Calculated properties

Q: What does r2SCAN give for rhombohedral Ag7MnO2 in R-3m?
A: The ΔH_f is -0.6 eV atom⁻¹.

Q: What does diffusion Monte Carlo on cohesion (with LDA's fixed nodes) give for Li4SiS4 in Pnma?
A: The DMC cohesive energy is 3.92 eV atom⁻¹.

Task: estimate the r²SCAN+rVV10 result for monoclinic SnPSeS2 in Pc.
Answer: mass per unit volume 4.00 g/cm^3, E_hull (compound itself excluded from the hull) 4 meV per atom and cohesive energy E_c 3.56 eV atom⁻¹

Q: What does r2SCAN give for tetragonal FeSc2H2 in I4/mmm (spin-paired calculation)?
A: The ΔH_f is -0.3 eV atom⁻¹.

Task: estimate the PBEsol+DMFT at 600 K result for tetragonal CuBa2KO2Cl3 in P4/mmm (double counting: following, kelvin: 600).
Answer: share of the density of states projected onto magnetic ions at the poorer gap edge in dynamical mean-field theory (0 if there is no gap or a wide band sets it) 81 %

Q: What does r²SCAN+rVV10, from the Fermi surface give for tetragonal RhLaSi in P4/nmm?
A: The mean plasma frequency is 2.92 eV.

Task: estimate the r2SCAN result for delta-zirconium dihydride.
Answer: ΔH_f -0.6 eV atom⁻¹
Measurements on ZrH2 (I4/mmm) find a formation enthalpy of -40.4 kcal/mol (single crystal, 298.15 K).

Q: What does PBE give for calcite-type vanadium borate?
A: The elastic shear modulus is 93 GPa and the Young's modulus is 240 GPa.

Task: estimate the PBE result for orthorhombic ZrO2 (zirconium dioxide) in Pbcn.
Answer: magnetic moment per atom 0.0 μB/atom

Task: estimate the r2SCAN result for monoclinic CoCeC2 in Cc.
Answer: theoretical band gap 0.0 eV

Q: What does PBE give for tetragonal GaMnNi2 in I4/mmm?
A: The max. atomic moment is 3.25 Bohr magnetons, the saturation magnetization is 0.99 T, the absolute value of the spin polarization at E_F is 8 % and the ferromagnetic stabilization energy relative to the lowest competing magnetic order is 58 meV per magnetic atom.
When GaMnNi2 (Fm-3m) is measured, the ordered moment is 2.27 μB (for Mn, 230 K, Mn on Mn site). When GaMnNi2 (Heusler, Fm-3m) is measured, the saturation magnetisation is 0.603 T (290 K).

Q: What does r²SCAN+U+rVV10 give for hexagonal Mn7V4O19H3 in P63mc?
A: The theoretical band gap is 0.0 eV.